DFT results

Compound	System	Method	Remark	E − E_start at s = 2.34 Å [meV per 5-atom cell]	E − E_start at s = 2.63 Å [meV per 5-atom cell]	E − E_start at s = 3.03 Å [meV per 5-atom cell]	E − E_start at s = 3.44 Å [meV per 5-atom cell]	E − E_start at s = 3.82 Å [meV per 5-atom cell]	E − E_start at s = 4.16 Å [meV per 5-atom cell]
an α-In2Se3-type monolayer of AlInSSe2 (Se-Al-S-In-Se from the bottom)	the polar form is the one with its fourfold metal below, uniform polarization reversal at fixed lattice, starting with the fourfold metal below and sixfold above, s is the path length over all atoms	r2SCAN+rVV10	not checked against measurements	340.1	395.3	418.6	409.5	392.6	373.8